crystal & symmetry & theory & result \\
\hline
Cs2 F4 Hg1 & I4/mmm & r²SCAN & Hg quadrupolar coupling magnitude 113 MHz; highest ν$_{NQR}$(Hg) 56.4 MHz \\
BaAuAl2 & Cmcm & r²SCAN & Au quadrupolar coupling magnitude 207 MHz; highest ν$_{NQR}$(Au) 112 MHz \\
Gd2 Hg1 Pb3 & Cmmm & r²SCAN & Hg quadrupolar coupling magnitude 116 MHz; highest ν$_{NQR}$(Hg) 63.7 MHz \\
Au4 Ca1 Cd2 & I4/mmm & r²SCAN & Au quadrupolar coupling magnitude 151 MHz; highest ν$_{NQR}$(Au) 78.4 MHz; electric field gradient V$_{zz}$ at Cd -0.81 ×10²¹ V/m² \\
PdAu2Ge4 & P2/m & r²SCAN & Au quadrupolar coupling magnitude 135 MHz; highest ν$_{NQR}$(Au) 75.7 MHz \\
Sr2Rh3AuBi4 & P-4m2 & r²SCAN+rVV10 & Au quadrupolar coupling magnitude 49.6 MHz; highest ν$_{NQR}$(Au) 24.8 MHz \\
Hg1 K1 Sb1 Te3 & Cmc2$_{1}$ & r²SCAN+rVV10 & Hg quadrupolar coupling magnitude 111 MHz; highest ν$_{NQR}$(Hg) 61.9 MHz; η of the EFG at Sb 0.20 \\
BiAuO2 & P21/m & r²SCAN & Au quadrupolar coupling magnitude 475 MHz; highest ν$_{NQR}$(Au) 238 MHz \\
Au1 Pt1 Y1 Zn1 & R3m & r²SCAN & Au quadrupolar coupling magnitude 228 MHz; highest ν$_{NQR}$(Au) 114 MHz \\
Au2 Ge1 Sr1 & Cmcm & r²SCAN & Au quadrupolar coupling magnitude 250 MHz; highest ν$_{NQR}$(Au) 125 MHz \\
Cu2HgSnTe2S2 & Fmm2 & r²SCAN+rVV10 & Hg quadrupolar coupling magnitude 49.7 MHz; highest ν$_{NQR}$(Hg) 24.9 MHz \\
Hg1 I6 Li2 Mg1 & R3 & r²SCAN+rVV10 & Hg quadrupolar coupling magnitude 450 MHz; highest ν$_{NQR}$(Hg) 225 MHz \\
Au2 In1 Mg1 & Pmmn & r²SCAN & Au quadrupolar coupling magnitude 31.0 MHz; highest ν$_{NQR}$(Au) 15.6 MHz; η of the EFG at In 0.08 \\
Cr1 Fe2 Ir1 & I-4m2 & r²SCAN & Ir quadrupolar coupling magnitude 115 MHz; highest ν$_{NQR}$(Ir) 57.3 MHz \\
Au2 La1 Sb1 & Pmmn & r²SCAN & Au quadrupolar coupling magnitude 234 MHz; highest ν$_{NQR}$(Au) 122 MHz \\
Y2RhAuC & P4/mmm & r²SCAN & Au quadrupolar coupling magnitude 92.6 MHz; highest ν$_{NQR}$(Au) 46.3 MHz \\
Al8 Ir2 Mn1 & Immm & r²SCAN & Ir quadrupolar coupling magnitude 260 MHz; highest ν$_{NQR}$(Ir) 138 MHz \\
Au2 Pd1 Sr5 & I4/mcm & r²SCAN & Au quadrupolar coupling magnitude 172 MHz; highest ν$_{NQR}$(Au) 87.4 MHz \\
Ca2 Ga1 Sr1 & Pnma & r²SCAN & Ca quadrupolar coupling magnitude 2.79 MHz; highest ν$_{NQR}$(Ca) 0.588 MHz; electric field gradient V$_{zz}$ at Ga -5.04 ×10²¹ V/m²; η of the EFG at Ga 0.70; Ga quadrupolar coupling magnitude 20.9 MHz; highest ν$_{NQR}$(Ga) 11.3 MHz \\
Mo2Ni6Ir & Fmmm & r²SCAN & Ir quadrupolar coupling magnitude 33.9 MHz; highest ν$_{NQR}$(Ir) 17.1 MHz \\
La2Ag3Au2 & C2/m & r²SCAN & Au quadrupolar coupling magnitude 287 MHz; highest ν$_{NQR}$(Au) 145 MHz \\
Au1 Br1 Cs2 F8 & Immm & r²SCAN & Au quadrupolar coupling magnitude 197 MHz; highest ν$_{NQR}$(Au) 100 MHz \\
Ba1 Ir1 Sn1 Zn2 & P4/mmm & r²SCAN & Ir quadrupolar coupling magnitude 145 MHz; highest ν$_{NQR}$(Ir) 72.5 MHz \\
Au4 Ca1 La3 & I4/mmm & r²SCAN & Au quadrupolar coupling magnitude 15.8 MHz; highest ν$_{NQR}$(Au) 8.57 MHz \\